RbSr3Br7 in C2/m by r2SCAN+rVV10 → principal component of the electric field gradient at the rubidium site -4.76 ×10²¹ V/m², Rb quadrupolar asymmetry parameter ηQ 0.27, magnitude of CQ(Rb) 15.4 MHz, highest ν_NQR(Rb) 7.78 MHz
Tl2PaSbO6 in Fm-3m by DFT-HSE06 → calculated minimum direct band gap 3.18 eV, calculated band-gap energy (incl. SOC) 3.05 eV, calculated minimum direct band gap with spin-orbit coupling 3.09 eV
Rh4Pb5 in Fmmm by DFT-r2SCAN → volumetric mass density 12.6 g/cc
C14H14Cl2N4Zn in P21 by r2SCAN+rVV10 shifted to the HSE06 gap → n(0) 1.75, electronic part of the relative permittivity (εel) 3.07, n(589 nm) 1.79, double refraction at long wavelengths 0.141, birefringence at a wavelength of 589 nm 0.156, V-number 30
Zr2NiGa8 in P4/mmm by DFT-r2SCAN → ΔEf -0.45 eV/atom
ScPd9Sb2 in P4/mmm by DFT-r2SCAN → mean Bader charge on scandium atoms 1.67 e, mean Bader charge on palladium atoms -0.33 e, mean Bader charge on antimony atoms 0.64 e
Ba2CaC6O6N6 in R-3 by DFT-r2SCAN → C15 -1.0 GPa
La2(CN2)NI in Cmmm by r2SCAN shifted to the HSE06 gap → n(0) 2.28, electronic part of the relative permittivity (εel) 5.18, n(589 nm) 2.37, double refraction at long wavelengths 0.136, birefringence at a wavelength of 589 nm 0.141, direct absorption edge (α = 1 μm⁻¹) 3.26 eV
V3Ir5 in Amm2 by DFT-r2SCAN → V 3d contribution to N(EF) in states per eV per V atom 0.70, Ir 5d contribution to N(EF) in states per eV per Ir atom 0.31
SrPd4SnAs2 in P4/mmm by DFT-r2SCAN → lightness in the CIE L*a*b* color space 77, a* (CIELAB colour) 5, colour coordinate b* 12, C*ab 14
GaV2O5 in C2/c by r2SCAN+U → hole mass along the b-axis 1.7 m_0, valence-band hole effective mass at an angle of 4° to a 2.8 m_0, hole effective mass at 4° from the c* axis 14 m_0
CaY3Si8 in P-4m2 by DFT-r2SCAN → 4d-projected electron count per Y site in the occupied bands 2.2, normalized first moment of the occupied Y 4d projected density of states about EF -3.02 eV, 3p-projected electron count per Si site in the occupied bands 3.0, normalized first moment of the occupied Si 3p projected density of states about EF -4.46 eV